Simulation summary

r2SCAN+rVV10 gives layered hexagonal MgMoN2 an elastic shear modulus of 206 GPa and an E-modulus of 493 GPa. DFT (r2SCAN) predicts that TiWBi (P4/nmm) has a mass density of 11.51 g cm⁻³, a decomposition energy (negative if stable) of 98 meV per atom, an atomization energy per atom of 5.05 eV/atom and a total density of states (TDOS) at E_F of 0.68 per eV per atom. DFT (r2SCAN) gives Y2Zn3 (Cmcm) (remark: the magnetic order is undecided) a max. atomic moment of 0.16 μB, a magnetic polarization J of 0.05 T, a Fermi-level spin polarization magnitude of 21 % and a min(E_non-FM) − E_FM of 3 meV per magnetic atom. DFT (r2SCAN) predicts that NaBa2IrO6 (Fm-3m) has an average volume per atom of 14.2 Å³ per atom. DFT (r2SCAN) gives BiAsO4 (101) (I41/a) a γ_surf of 0.56 J m⁻². r2SCAN+rVV10 predicts that CaMg4Te5 (R-3m) has a heat of formation of -1.17 eV/atom. hybrid DFT (HSE06) predicts that Ho2MgGeO6 (P21/c) (remark: 4f moments left out) has a net magnetization of 0.00 μB per atom. r2SCAN+rVV10 gives TlAlO3 (Pnma) an elastic shear modulus of 107 GPa and an E-modulus of 273 GPa. r2SCAN+rVV10 predicts that PbCd2Br6 (0001) (R-3m) has an E_vac − E_VBM of 6.96 eV. DFT (r2SCAN) predicts that MgInAlSiO6 (R3) has an elastic shear modulus of 125 GPa and an E-modulus of 313 GPa. DFT (r2SCAN) gives Mo6Ga2Ge7 (R-3) a heat of formation of 0.06 eV/atom. DFT (r2SCAN) predicts that L12 Zr3In (100) has a γ_surf of 1.71 J m⁻². HSE06 with spin-orbit coupling where it matters, over all directions gives InAlO3 (P63/mmc) a CBM effective mass of 0.30 m_0. HSEsol gives SrSnTe2 (Fd-3m) an average volume per atom of 34.1 Å³ per atom. hybrid DFT (HSE06) gives Mg4As2O (Pnma) a calculated minimum direct energy gap of 1.17 eV and a calculated band gap with SOC of 1.16 eV. an optimally tuned hybrid (PBE-based, with a spin-orbit correction) gives rutile ZnF2 (P42/mnm) a calculated lowest direct band gap minus fundamental band gap from the optimally tuned hybrid of 0.05 eV. r2SCAN+U gives Cs2LiFe(AsO4)2 (Pc) a mass density of 3.99 g cm⁻³ and a decomposition energy (negative if stable) of 6 meV per atom. DFT (r2SCAN) predicts that Ti4Ge3N8 (R-3m) (remark: the magnetic order is undecided) has a net magnetization of 0.02 μB per atom. Experimentally, BaAg2SnS4 (I222) has a density of 5.022 g/cm³ (orthorhombic, X-ray density). DFT (r2SCAN) gives BaAg2SnS4 (I222) a mass density of 4.90 g cm⁻³, a decomposition energy (negative if stable) of -45 meV per atom and an atomization energy per atom of 3.77 eV/atom. DFT (r2SCAN) predicts that Cs3TaO4 (Pnma) has a self-trapped hole (STH) binding energy of 0.55 eV and a hole polaron level depth (ε_pol − E_VBM) of 1.33 eV. r2SCAN+rVV10 gives Na2LiBiO4 (P42/mnm) a mass density of 5.84 g cm⁻³, a decomposition energy (negative if stable) of 38 meV per atom and an atomization energy per atom of 3.81 eV/atom. DFT (r2SCAN) gives V2Mo4N7 (P63/mcm) a decomposition energy (negative if stable) of 43 meV per atom, an atomization energy per atom of 5.81 eV/atom and a total density of states (TDOS) at E_F of 0.25 per eV per atom. DFT (r2SCAN) gives Ba6Ti3Te2O18 (R-3m) a decomposition energy (negative if stable) of 15 meV per atom. DFT (r2SCAN) gives BaCuScSe3 (Cmcm) a mass density of 5.53 g cm⁻³, a decomposition energy (negative if stable) of -56 meV per atom and an atomization energy per atom of 4.66 eV/atom.